Calculations on a CO adlayer on the Al/Cu-terminated (101) surface of θ-CuAl2 (surface cell area 1.41 nm²) with rev-vdW-DF2 yield a work function at a coverage of 0.7 per nm² of 4.62 eV, a layer-averaged Bader charge of the adsorbates at a surface density of 0.7 nm⁻² of -2.18 e, a work function at a coverage of 4.3 per nm² of 4.72 eV and a layer-averaged Bader charge of the adsorbates at a surface density of 4.3 nm⁻² of -1.71 e.

Calculations on an adlayer of CH3 on Al-terminated Ni2Al3(10-11) (1.21 nm² cell) with rev-vdW-DF2 yield a work function at a coverage of 10.8 per nm² of 4.51 eV and a layer-averaged Bader charge of the adsorbates at a surface density of 10.8 nm⁻² of -0.71 e.

With DFT (r2SCAN), we obtain for a free-standing 2.28 nm thick (112) film of Al3Ti (I4/mmm) (D022 structure, 10 atomic layers) (remark: this method missed its lab check on elements' work functions; magnetic here, unlike the bulk, perhaps spuriously) a work function Φ of 4.17 eV.

With PBEsol on rescaled r2SCAN geometries, we obtain for an isolated 1.3 nm thick (110) slab of Al3Sc (Pm-3m) (9 atomic planes, Al termination on each side, ordered N adsorption on the top surface at 4.2 atoms nm⁻²) (remark: this method missed its lab check on elements' work functions) a (Φ_top + Φ_bottom)/2 of 4.20 eV.

Calculations on an isolated 0.85 nm thick (100) slab of Mo2N (I4_1/amd) (4-layer slab) with RPBE on rescaled r2SCAN geometries (remark: this method missed its lab check on elements' work functions) yield a work function Φ of 3.83 eV.

With RPBE//r2SCAN+rVV10, we obtain for initially clean Nb(110) after adsorption of 4.3 H atoms per nm² (0.92 nm² surface cell) (remark: r2SCAN+rVV10 missed its lab check on level shifts) a Φ of 4.29 eV and a work-function difference, modified minus unmodified surface of -0.10 eV.

Calculations on initially clean W(110) after adsorption of 1.2 S atoms per nm² (0.85 nm² surface cell) with rev-vdW-DF2//r2SCAN+rVV10 (remark: r2SCAN+rVV10 missed its lab check on level shifts) yield a Φ of 4.99 eV and a work-function difference, modified minus unmodified surface of -0.01 eV.

With PBEsol on rescaled r2SCAN geometries, we obtain for a freestanding [001]-oriented nanowire, 1.3 nm in diameter, of HfSi2 (Cmcm) (30-atom Hf10Si20 repeat unit) (remark: this method missed its lab check on elements' work functions) a work function Φ of 3.86 eV.

Calculations on initially clean Co(0001) after adsorption of 14.3 H atoms per nm² (0.63 nm² surface cell) with rev-vdW-DF2//r2SCAN+rVV10 (remark: r2SCAN+rVV10 missed its lab check on level shifts) yield a Φ of 5.19 eV and a work-function difference, modified minus unmodified surface of -0.05 eV.

With RPBE//r2SCAN+rVV10, we obtain for the initially bare NiSi(010) surface (Pnma, shortest axis b) at an adsorbed N coverage of 10.6 nm⁻² (1.13 nm² surface cell) (remark: a rebuilt layer, which a real surface needn't reach; the starting surface has a lower form) a Φ of 4.45 eV and a work-function difference, modified minus unmodified surface of -0.10 eV.

With rev-vdW-DF2, we obtain for an adlayer of OH on Al-terminated NiAl(100) (1.0 nm² cell) a work function at a coverage of 1.0 per nm² of 4.05 eV, a layer-averaged Bader charge of the adsorbates at a surface density of 1.0 nm⁻² of -0.96 e, a work function at a coverage of 4.0 per nm² of 3.50 eV, a layer-averaged Bader charge of the adsorbates at a surface density of 4.0 nm⁻² of -0.93 e, a work function at a coverage of 6.0 per nm² of 3.06 eV and a layer-averaged Bader charge of the adsorbates at a surface density of 6.0 nm⁻² of -0.92 e.

With PBEsol on rescaled r2SCAN geometries, we obtain for an isolated 0.73 nm thick (100) slab of OsSi (Pm-3m) (atomic layers: 5, termination: Si on both faces) (remark: this method missed its lab check on elements' work functions) a work function Φ of 5.07 eV.